Computed values

removal of one fluorine atom from an isolated ReO2F2 molecule to leave ReO2F; PBE0-D3(BJ)//ωB97X-D3(BJ) (remark: not checked against measurements); bond dissociation energy D_0: 4.27 eV
amorphous Al2O3 with 7.2 OH per nm², reaction [C2H3O2]* + Ru(EtCp)2 → EtCp* + [C2H3O2]Ru(EtCp)* (Ru(EtCp)2 = bis(ethylcyclopentadienyl)ruthenium) at a full inhibitor layer of acetic acid (bound by AcOH + OH* → C2H3O2* + H2O; 5.4 per nm²), 1.11 nm² cell, gas at 10 Pa; transition-state theory on HSE06-D3(BJ)//r2SCAN+rVV10 (remark: not checked against measurements; crowded by its periodic images; from a constrained structure, not a true saddle; one patch of a glass that a learned potential made; the final products' energy is unknown; the reference layer relaxed to a lower form; the slab has a lower form; with estimated vibrations); log10 of the net rate per site in s⁻¹ at 150 °C, ignoring competing reactions: -58.8; log10 of the net rate per site in s⁻¹ at 250 °C, ignoring competing reactions: -48.1; log10 of the net rate per site in s⁻¹ at 350 °C, ignoring competing reactions: -40.7
Pt (Fm-3m), one fluorine atom captured by a single vacancy; PBEsol on rescaled r2SCAN geometries (remark: not checked against measurements; run without spin, though r2SCAN would give the crystal moments); log₁₀(N_vac/N_host) for a trapped F fraction of 0.5 at T = 100 °C: -42.4; log₁₀(N_vac/N_host) for a trapped F fraction of 0.5 at T = 400 °C: -23.8; log₁₀(N_vac/N_host) for a trapped F fraction of 0.5 at T = 800 °C: -15.3
MoSi2 (I4/mmm), C11b structure, under a constant hydrostatic pressure of 8 GPa, in tension along [100], other stresses relaxed, stress and strain counted from the hydrostatic state; r²SCAN (remark: past the first instability in r2SCAN); true stress at 15% tensile strain: 43.2 GPa; true stress at 16% tensile strain: 44.2 GPa; true stress at 17.5% tensile strain: 42.6 GPa; true stress at 20% tensile strain: 34.9 GPa
gas-phase reaction GaMe2(OMe) → GaHMe2 + HCHO; transition-state theory on CCSD(T)//PBE0-D3(BJ) (remark: not checked against measurements; the saddle lies below the separated products); log10 of the high-pressure-limit rate constant in s⁻¹ at 200 °C: -4.2; log10 of the high-pressure-limit rate constant in s⁻¹ at 300 °C: -1.2; log10 of the high-pressure-limit rate constant in s⁻¹ at 400 °C: 0.9
pristine (100) surface of TiN, reaction [C6H6N]* + MoOF4 → F* + [C6H6N]MoOF3* at a full inhibitor layer of aniline (bound by aniline → C6H6N* + ½ H2; 4.5 per nm²), 1.78 nm² cell, gas at 10 Pa; transition-state theory on optB88-vdW//r2SCAN+rVV10 (remark: not checked against measurements; from a constrained structure, not a true saddle; the adsorbed precursor is ionized, so this holds only at about one per cell; the top may be a constrained point on the way into the layer; with estimated vibrations); log10 of the rate constant from the adsorbed state in s⁻¹ at 400 °C: 0.3
hydroxylated monoclinic ZrO2(-111), with 4.5 bridging OH per nm², C atom (bonded to 3 H and C) of intact adsorbed EtSH, coverage 0.75 per nm²; HSE06 ΔSCF on r2SCAN+rVV10 geometries (remark: its lab check passed, but had no case like this; at best metastable, as a reacted form is lower); C 1s XPS peak position on a binding-energy scale zeroed at the adsorbate-free surface's vacuum level and calibrated with one measured line: 290.11 eV
gaseous BH2Me, name: methylborane; ωB97M-V//ωB97X-D3(BJ); vertical IE: 11.89 eV; adiabatic IE: 10.82 eV
amorphous In-Zn mixed oxide with a molar In-to-Zn ratio of 1:3, Zn atom (bonded to 4 O; 3.31 Å from the defect) at an O vacancy holding one H (charge -1; as H on metal; the missing O was bonded to 3 In and 1 Zn; nearest metals In at 1.7 Å, Zn at 2.0 Å, Zn at 2.2 Å, Zn at 2.7 Å and Zn at 3.0 Å); HSE06 on r2SCAN geometries (remark: such values missed their lab check; a learned potential made the glass; it may ionize in a larger cell; metals trap two of the electrons, and in HSE06 such forms are almost never as stable as charge +1); zinc-67 quadrupolar coupling C_Q: 16.2 MHz
SiHF2/RhSi(011) (MnP-type, Si-terminated, axes b < a < c); rev-vdW-DF2 (remark: this method missed its lab check); E_form (ref. HF(g), SiH4(g), H2(g)): -3.65 eV
tetragonal perovskite PbTiO3, Co-for-Pb substitution (Co_Pb); HSE (remark: less sure for a partly filled d or f shell; the host's gap is unsure; this method missed its lab check); donor level (0/+) above Ev: 0.92 eV; donor level (0/+) below Ec: 2.22 eV; acceptor level (-/0) above Ev: 2.91 eV; acceptor level (-/0) below Ec: 0.24 eV
neutral Sc atom interacting with a second neutral Sc atom in vacuum, lowest electronic state found, relative to the separate atoms; scalar-relativistic CCSD(T) (remark: not checked against measurements); pair potential V(r) at r = 1.2 Å: 35.72 eV; pair potential V(r) at r = 1.3 Å: 23.83 eV; pair potential V(r) at r = 1.4 Å: 15.61 eV; pair potential V(r) at r = 1.5 Å: 10.06 eV; pair potential V(r) at r = 1.6 Å: 6.300 eV; pair potential V(r) at r = 1.8 Å: 2.287 eV
a-InGaZnO4 cooled at a rate of 3 × 10¹² K/s, Ga atom (neighbours O at 1.82, 1.85 and 1.90 Å; nearest metal Ga at 3.11 Å; 1.86 Å from the defect) with the most spin in its sphere at an O vacancy (charge +1; the missing O was bonded to 1 Ga and 3 Zn; nearest metals Ga at 1.9 Å, Zn at 2.1 Å, Zn at 2.8 Å, Zn at 3.1 Å and Ga at 3.3 Å); r²SCAN (remark: a learned potential made the glass; it may ionize in a larger cell; this form is never the stable one in HSE06); spin-up minus spin-down s-electron count in the atomic PAW sphere: 0.113 electrons; p component of the local spin magnetization in the PAW sphere: 0.115 electrons; d-projected spin population within the atomic PAW sphere: 0.001 electrons
single-silanol-terminated (101) surface of α-cristobalite SiO2 with a hydroxyl density of 4.9 nm⁻², etch step (*O)3Si(CF3) + HF(g) + H2O(g) → (*O)2SiF(CF3) + *OH + H2O(g) (HF breaking the Si-O back bond, with H2O as the proton's relay), 1.63 nm² cell; HSE06-D3(BJ)//r2SCAN+rVV10 (remark: not checked against measurements); simultaneous adsorption energy of both reactant molecules (below zero when bound): -1.32 eV; energy of the separated products relative to the separated reactants: 0.96 eV; reaction energy ΔE at the most favourable site found (isolated reactants to isolated products): -0.32 eV
Br⁻ formation from gaseous WOBr2 by electron-induced ion-pair dissociation, leaving WOBr⁺; r2SCAN-D4//ωB97X-D3(BJ) (remark: not checked against measurements; a ground state's spin is unsure); thermodynamic threshold (T = 0 K): 9.15 eV
solid C20H40Cl2N4Si2 (SMILES CC(C)(C)N1C=CN(C(C)(C)C)[Si]1(Cl)[Si]1(Cl)N(C(C)(C)C)C=CN1C(C)(C)C), molecular crystal, space group P21/c, 4 formula units per primitive cell; rev-vdW-DF2; average length of the Si–Cl bonds: 2.139 Å; average length of the Si–N bonds: 1.747 Å; mean Si-Si bond length: 2.396 Å; intermolecular d_min(C···H): 2.73 Å; intermolecular d_min(Cl···H): 2.81 Å; minimum intermolecular H–H distance: 2.29 Å
gas-phase reaction Ge(OH)4 → Ge(OH)3 + OH; a collision-limit estimate on ωB97M(2)//PBE0-D3(BJ) (remark: not checked against measurements); upper bound on log10(k∞/s⁻¹) at 200 °C: -30.3; upper bound on log10(k∞/s⁻¹) at 300 °C: -21.8; upper bound on log10(k∞/s⁻¹) at 400 °C: -15.8
amorphous indium gallium zinc oxide with an atomic ratio of In:Ga:Zn = 5:1:6, In atom (bonded to 5 O; 3.52 Å from the defect) at an O vacancy (charge 0; the missing O was bonded to 1 In and 3 Zn; nearest metals In at 1.5 Å, Zn at 1.5 Å, Zn at 2.4 Å, Zn at 2.9 Å and In at 3.5 Å); r²SCAN (remark: such values missed their lab check, which had only other elements; a learned potential made the glass; it may ionize in a larger cell); indium-115 quadrupolar coupling C_Q: -143 MHz; EFG asymmetry parameter η: 0.56
glassy AlF3, reaction Al* + 3 F* + HNMe2(g) → Al vacancy + AlF2(NMe2)(g) + HF(g) at a top Al atom (originally bonded to 5 F), 1.39 nm² cell; ωB97M-V//r2SCAN+rVV10 (remark: r2SCAN+rVV10 missed its lab check on which materials etch; one site of one small amorphous model); overall reaction energy per atom removed: 5.06 eV
electron-impact polar dissociation of B(OH) gas to OH⁻ + B⁺; CCSD(T)//ωB97X-D3(BJ) (remark: not checked against measurements); thermodynamic threshold (T = 0 K): 13.14 eV
gaseous ZrCl2(NEtMe), name: dichloro(ethylmethylamido)zirconium; ωB97M-V//ωB97X-D3(BJ); proportion of Zr 4d character in the extra electron's orbital in the optimised anion structure: 62 %; proportion of Zr 5s character in the extra electron's orbital in the optimised anion structure: 34 %; root-mean-square radius of the excess electron's orbital at the optimized anion geometry: 2.1 Å
OH-terminated amorphous Ta2O5 (4.7 OH nm⁻²), bis(ethylcyclopentadienyl)ruthenium adsorbed on a full inhibitor layer of ethanol (bound by EtOH + OH* → C2H5O* + H2O; 4.7 per nm²), 1.27 nm² cell; rev-vdW-DF2//r2SCAN+rVV10 (remark: not checked against measurements; one patch of a glass that a learned potential made; the slab has a lower form); molecular adsorption energy (negative if bound): -0.56 eV
hydroxylated wurtzite ZnO(0001), with 5.6 bridging OH per nm², surface O atom (bonded to Zn, and to Sn of the adsorbate; accepting an H bond from O; 0.5 Å above the adsorbate-free surface's top heavy atom) beside the adsorbed product of the step O-H* + Sn(NMe2)4 → O-Sn(NMe2)3* + HNMe2, coverage 0.92 per nm²; r2SCAN+rVV10 (remark: the slab has an unscreened polarization field; the product may have lower forms); O–Zn bond length: 1.92 Å; O(surface)-Sn(adsorbate) bond distance: 1.95 Å; H···A contact length of the accepted hydrogen bond (D = O): 1.92 Å
V_O with added N near the a-Al2O3/a-InGaZnO4 interface, 1.5 Å into the amorphous InGaZnO4 from interface 1; TASK (remark: one site in one model; the glass itself may hold the carrier; includes a wider rearrangement of the stack; the same calculation in HSE06 missed its lab check); Fermi level above the amorphous InGaZnO4 VBM at which charge states +1 and -1 have equal formation energy: 0.78 eV